Simulation summary

Cd2HgSSe2 [Cmc2_1, no. 36] | r²SCAN (remark: doubtful) | static dielectric constant: 12.8
LaInO3 [P63/mmc], -3% uniaxial strain along [11-20] | r²SCAN | static dielectric constant: 19.3; vs expt.: unstrained LaInO3 (perovskite, Pnma): static permittivity = 39
NaCuC2 [P4/mmm, no. 123], uniaxial strain ε = -1% along [100] | r²SCAN (remark: doubtful) | static dielectric constant: 6.5
Ir2P2TeS [P2_1, no. 4] | r2SCAN+D3(BJ)-ATM | static dielectric constant: 18.4
BeCu2SiS4 [I-42m, no. 121], (100)-plane biaxial strain: +2% | PBEsol | static dielectric constant: 9.5
hexagonal LiO [P6_3/mmc, no. 194], (11-20)-plane biaxial strain: -1% | PBEsol | static dielectric constant: 9.0
Ga3AlP2As2 [P3m1, no. 156], uniaxial strain ε = +1.6% along [1-100] | PBEsol (remark: doubtful) | static dielectric constant: 13.1
CsRbAgSb [Ama2, no. 40] | PBEsol (remark: doubtful) | static dielectric constant: 12.1
CaSnSi2O7 [C2, no. 5] | r²SCAN | static dielectric constant: 9.4
Cu2B2S3Se [C2, no. 5], +2% (001) biaxial strain, out-of-plane dimension fixed | PBEsol | static dielectric constant: 10.3
BaCu2GeS4 [P3121], at 2 GPa | r²SCAN | static dielectric constant: 10.1
Al6WO12 [R-3], at 2 GPa | PBEsol | static dielectric constant: 20.3
Sr2AuBiO6 [C2/m], +1.6% biaxial strain in the (010) plane, other dimensions held | PBEsol | static dielectric constant: 19.0
K3H2F [Immm, no. 71] | PBEsol | static dielectric constant: 7.4
YInO3 [Pnma] | r2SCAN+D3(BJ) | static dielectric constant: 35.5; vs expt.: YInO3 (hexagonal, P63cm): static permittivity = 10 (298 K, impedance analysis)
K3RbPd2O4 [Cm] | PBEsol | static dielectric constant: 9.7